[HSE06] C17H19N (space group P-1): theoretical minimum direct energy gap = 4.92 eV, theoretical energy gap including spin-orbit interaction = 4.73 eV